Within LDA, the point defect Ag_Al (site 3 of 4) in NbMoCoAl9 (P312, #149) (substitution level 1/27) (remark: doubtful: it includes the strain energy of another functional's geometry) is found to have a ΔE_sub of 0.98 eV.

A (11-20) film of LaY4Al2 (thickness ≈ 8 Å, indices referred to the ordered cell) was studied in PBEsol, where its electronic DOS in a window of about ±0.2 eV centered on the Fermi energy equals 1.295 states/eV per atom.

A sheet of TiSnPtS6 (R3, #146) (2 monolayers) was studied in LDA, where its hole conductivity effective mass (directional harmonic mean) equals 0.469 mₑ.

Within PBEsol, La4RhIn (C2/c) is found to have an electronic DOS in a window of about ±0.4 eV centered on the Fermi energy of 1.057 states/eV per atom, a GH of 13.94 GPa, a polycrystalline Young's modulus (Hill) of 37.10 GPa, a VRH Poisson's ratio of 0.331, an aggregate compressional wave velocity VP of 2.736 km/s and a polycrystalline transverse sound velocity of 1.375 km/s.

The (11-20) surface of MgTi2C (R-3m) (4.6 Å film) was studied in HSE06 (remark: doubtful: it includes the strain energy of another functional's geometry), where its surface formation energy equals 2.27 J/m2.

CsLiTlBi (R3m, #160) was studied in vdW-DF, where its computed maximum gap around the Fermi energy equals 0.447 eV and its computed HOMO-LUMO gap equals 0.447 eV.

Within HSE12, a (100)-oriented CoAg3Cu2 surface (C2/m, #12) (slab thickness = 8.2 Å) is found to have an electronic DOS in a window of about ±0.2 eV centered on the Fermi energy of 0.291 states/eV per atom, a near-EF spin polarization of -4.14 % and a largest single-site spin moment (m_max) of 1.972 μB.

Within r2SCAN+D3(BJ), Pt5Se7Te3 (Cm, #8) is found to have a unit-cell parameter a of 12.24 angstrom, a unit cell dimension b of 3.837 angstrom and a c-axis lattice parameter of 14.25 angstrom.

The point defect Sb_Si (next to 8 Mo and 2 P) in Mo10Si5P (I422, #97) (substitution level 1/15) was studied in r2SCAN+SOC, where its electronic DOS in a window of about ±0.4 eV centered on the Fermi energy equals 0.679 states/eV per atom.

a (11-20)-oriented MgSc2Se surface (R-3m, #166) (slab thickness = 5.4 Å) was studied in r2SCAN+D3(BJ)-ATM, where its electronic DOS in a window of about ±0.2 eV centered on the Fermi energy equals 1.033 states/eV per atom.

Na2Te2AsPO10 (P1, #1) was studied in PBEsol, where its formation energy from the elements equals -1.65 eV atom⁻¹.

La2Ir6Zn (P-3m1) was studied in r2SCAN, where its density equals 14.92 g/cm³, its mean nearest-neighbour distance equals 2.700 angstrom, its unit-cell parameter a equals 5.592 angstrom, its c-axis lattice parameter equals 6.149 angstrom and its mean Ir–neighbor distance (9 nearest neighbors) equals 2.797 angstrom.

Within r2SCAN, the (100) surface of SrCaMgAsSb (Cmc21) (4.5 Å film) is found to have an E_vac − E_CBM of 2.80 eV.

The point defect V_Ba (q = 0) (site 1 of 2) in Ba3InSb2O9 (P-3m1, #164) (vs. pure elements, 45 atoms/cell) was studied in PBEsol, where its formation enthalpy equals 5.14 eV.

The point defect Hf_Zr in Zr3Ag3S8 (R-3m, #166) (substitution level 1/6) was studied in r2SCAN+SOC (remark: doubtful: the cells may differ in a second way, such as a distortion that only some of them made, so their differences needn't come from the stated change), where its electronic DOS in a window of about ±0.4 eV centered on the Fermi energy equals 0.253 states/eV per atom.

Mn6CN2 (P-31m, #162) was studied in MACE-MPA-0 (machine-learned potential), where its incompressibility equals 96 GPa.